Simulation summary

We ran hybrid DFT (HSE06) on near-interface O vacancy in Al<sub>2</sub>SiO<sub>5</sub>/GaN(0001) (0.8 Å into the amorphous Al2SiO5 from interface 1, the Ga face, (0001), of GaN against Al2SiO5, total charge +1, reaction: H in the O vacancy → the vacancy + H on a nearby anion) (remark: one path at one site in one model; not checked against measurements) and found that its E<sub>a</sub>,fwd is 2.59 eV.
When a Si dangling bond (backed by two N and one O) near the interface of Si2N2O on Si(001) (3.5 Å into the amorphous Si2N2O from interface 1, total charge 0, reaction: Si-H + HF → Si-F + H2) is calculated with DFT (r2SCAN) (remark: one path at one site in one model; not checked against measurements), the E<sub>a</sub>,fwd is 1.42 eV.
We ran LC-ωPBE on a Si DB backed by three N atoms near the interface of Si<sub>3</sub>N<sub>4</sub> with the polar faces of Al<sub>0.25</sub>Ga<sub>0.75</sub>N (1.0 Å into the amorphous Si3N4 from interface 2, the N face, (000-1), of Al0.25Ga0.75N against Si3N4, total charge 0, reaction: Si• + H2O → Si-OH + H) (remark: one path at one site in one model; the released atom ends up bonded, not free; not checked against measurements) and found that its E<sub>a</sub>,fwd is 1.30 eV, its reverse barrier is 0.88 eV and its energy of reaction (final minus initial state) is 0.42 eV.
We ran HISS on V_O near the a-HfO<sub>2</sub>/a-Al<sub>2</sub>O<sub>3</sub> interface (0.9 Å into the amorphous HfO2 from interface 1, total charge +1, reaction: H in the O vacancy → the vacancy + H on a nearby anion) (remark: one path at one site in one model; an end point may not be fully relaxed; not checked against measurements) and found that its E<sub>a</sub>,fwd is 2.69 eV, its reverse barrier is 0.48 eV and its energy of reaction (final minus initial state) is 2.21 eV.
We ran DFT (r2SCAN) on near-interface V_O for SiO<sub>2</sub> on the polar c-plane faces of 4H-SiC (0.4 Å into the amorphous SiO2 from interface 2, the C face, (000-1), of 4H-SiC against SiO2, total charge 0, reaction: Si-C + H2O → Si-OH + H-C) (remark: one path at one site in one model; not checked against measurements) and found that its E<sub>a</sub>,fwd is 0.22 eV, its reverse barrier is 3.13 eV and its energy of reaction (final minus initial state) is -2.92 eV.
When a Ge dangling bond (backed by three Ge) near the interface of GeO2 on Ge(001) (1.5 Å into the Ge from interface 2, total charge +1, reaction: Ge-H → bare Ge + H in a nearby bond) is calculated with DFT (r2SCAN) (remark: one path at one site in one model; more than one step, with one saddle converged; a carrier stays in the bands, so the reacting atoms have another charge; not checked against measurements), the E<sub>a</sub>,fwd is 1.66 eV.
When silicon dangling bond with two N neighbors and one O neighbor, near the interface between Si(001) and Si<sub>4</sub>O<sub>5</sub>N<sub>2</sub> (4.1 Å into the amorphous Si4O5N2 from interface 1, total charge 0, reaction: Si• + HF → Si-F + H) is calculated with DFT (r2SCAN) (remark: one path at one site in one model; not checked against measurements), the E<sub>a</sub>,fwd is 2.05 eV, the reverse barrier is 1.56 eV and the energy of reaction (final minus initial state) is 0.49 eV.
When a regular Si-Si bond near the nitrogen-incorporated SiO<sub>2</sub>/Si(001) interface (1.2 Å into the Si from interface 1, total charge 0, reaction: Si-Si + NH3 → Si-NH2 + H-Si) is calculated with RPBE (remark: one path at one site in one model; not checked against measurements), the E<sub>a</sub>,fwd is 1.99 eV, the reverse barrier is 1.26 eV and the energy of reaction (final minus initial state) is 0.74 eV.
We ran DFT (r2SCAN) on V_O near the a-HfO<sub>2</sub>/a-In<sub>3</sub>GaZn<sub>2</sub>O<sub>8</sub> interface (2.8 Å into the amorphous In3GaZn2O8 from interface 2, total charge +1, reaction: H in the O vacancy → the vacancy + H on a nearby anion) (remark: one path at one site in one model; the reactants have a lower arrangement; not checked against measurements) and found that its E<sub>a</sub>,fwd is 1.07 eV.
We ran LC-ωPBE on Ge dangling bond back-bonded to two Ge and one O near the SiO<sub>2</sub>/Ge(001) interface (0.6 Å into the Ge from interface 1, total charge 0, reaction: Ge• + H2 → Ge-H + H) (remark: one path at one site in one model; the released atom ends up bonded, not free; not checked against measurements) and found that its E<sub>a</sub>,fwd is 1.19 eV.
We ran hybrid DFT (HSE06) on a regular Si-O bond near the interface of SiO2 on Si0.75Ge0.25(001) strained to Si (0.6 Å into the Si0.75Ge0.25 from interface 1, total charge 0, reaction: Si-O + H2 → Si-H + H-O) (remark: one path at one site in one model; the reactants have a lower arrangement; not checked against measurements) and found that its E<sub>a</sub>,fwd is 2.26 eV and its energy of reaction (final minus initial state) is 1.58 eV.
When a regular Ga-O bond near the interface of amorphous HfO2 on amorphous InGa3Zn2O8 (1.6 Å into the amorphous InGa3Zn2O8 from interface 2, total charge 0, reaction: among the atoms of Ga-O + H2, a step that breaks Ga-O, In-O, In-O, Hf-O, Hf-H and H-H and forms In-H, O-Hf and O-H) is calculated with hybrid DFT (HSE06) (remark: one path at one site in one model; a more direct path may be much lower; the reactants have a lower arrangement; not checked against measurements), the E<sub>a</sub>,fwd is 1.07 eV.